Computed values

short-circuited RuAl(001)/Ga$_{0.67}$Sc$_{0.33}$N(0001)/RuAl(001) capacitor with a wurtzite film and Ru-terminated electrodes, 8 cation planes, zigzag-chain ordered alloy of the minority cation, CsCl-type RuAl clamped to the film's in-plane lattice parameter, single-domain film by r2SCAN+rVV10 (remark: not checked against measurements; an interface reacted) -> out-of-plane polarization in the film's middle as a share of the bulk's 99 %
a shorted capacitor of wurtzite Al0.67Sc0.33N (0001) between Ru(0001) electrodes, 10 cation planes thick, ordered alloy with zigzag chains of the rarer cation, hcp Ru strained to fit the film, abrupt single-domain model by r2SCAN+rVV10 (remark: not checked against measurements) -> out-of-plane polarization in the film's middle as a share of the bulk's 102 %
a shorted capacitor of tetragonal (P4mm) PbZr0.5Ti0.5O3 (001) between Cr(001) electrodes, 17 cation planes thick, ending in (Zr,Ti)O2, ordered alloy, bcc Cr strained to fit the film, abrupt single-domain model by r2SCAN+rVV10 (remark: not checked against measurements; carriers spilled into the film in r2SCAN+rVV10, so barriers and fields reflect a pinned band edge, not the interface) -> out-of-plane polarization in the film's middle as a share of the bulk's 95 %